DFT results

At the r2SCAN+rVV10 level, Sn2RuSe6 (space group No. 12) (no spin) shows a density of 6.20 g/cm³, a cohesive energy of 3.55 eV/atom and a states at Fermi level of 0.417 per eV per atom.
According to r²SCAN, AlZrMoS5 (space group No. 8) has a density of 3.83 g/cm³, an energy above competing phases of 39 meV/atom and a cohesive energy of 5.02 eV/atom.
At the r2SCAN+rVV10 level, NbNSe (space group Pmmn) shows a density of 5.54 g/cm³, an energy above competing phases of 113 meV/atom and a cohesive energy of 5.73 eV/atom.
According to r²SCAN, Sr2Al2HfO7 (space group P-421m) has a density of 4.83 g/cm³, an energy above competing phases of 105 meV/atom and a cohesive energy of 6.44 eV/atom.
At the r²SCAN level, Cu2VO5 (space group No. 2) shows a density of 4.52 g/cm³, an energy above competing phases of 18 meV/atom and a cohesive energy of 4.81 eV/atom.
According to r2SCAN+rVV10, LaBi2ScO6 (space group P1) has a density of 7.88 g/cm³, an energy above competing phases of 34 meV/atom and a cohesive energy of 5.65 eV/atom.
At the r2SCAN+rVV10 level, RuSnSi2As5 (space group No. 29) shows a density of 5.87 g/cm³, an energy above competing phases of 73 meV/atom, a cohesive energy of 4.06 eV/atom and a states at Fermi level of 0.11 per eV per atom.
According to r2SCAN+rVV10, Ga5BiP4 (space group No. 1) has a density of 5.37 g/cm³, an energy above competing phases of 37 meV/atom, a cohesive energy of 3.56 eV/atom and a states at Fermi level of 0.09 per eV per atom.
According to r2SCAN+rVV10, Sc2Bi (space group No. 129) has a density of 6.82 g/cm³, an energy above competing phases of -28 meV/atom, a cohesive energy of 4.34 eV/atom and a states at Fermi level of 0.63 per eV per atom.
At the r²SCAN level, InZrTaN4 (space group No. 62) shows a density of 7.84 g/cm³ and a cohesive energy of 5.97 eV/atom.
At the r²SCAN level, Ba2Cu2Se3 (space group No. 12) shows a density of 5.92 g/cm³, an energy above competing phases of 62 meV/atom and a cohesive energy of 4.15 eV/atom.
At the r²SCAN level, Ba3Fe2B4C4AsP (space group Aea2) shows a density of 5.15 g/cm³, a cohesive energy of 5.58 eV/atom and a states at Fermi level of 0.076 per eV per atom.
At the r2SCAN+rVV10 level, In5As4P (space group No. 87) shows a density of 6.77 g/cm³, an energy above competing phases of 207 meV/atom, a cohesive energy of 3.05 eV/atom and a states at Fermi level of 0.54 per eV per atom.
At the r2SCAN+rVV10 level, Cu3AlP2 (space group No. 160) shows a density of 5.03 g/cm³, an energy above competing phases of 53 meV/atom, a cohesive energy of 4.12 eV/atom and a states at Fermi level of 0.17 per eV per atom.
According to r2SCAN+U, BaCoInO4 (space group P21) has a density of 6.25 g/cm³ and an energy above competing phases of 72 meV/atom.
At the r2SCAN+rVV10 level, Cd3ZnTe4 (space group No. 215) shows a density of 5.77 g/cm³, an energy above competing phases of 8 meV/atom and a cohesive energy of 2.47 eV/atom.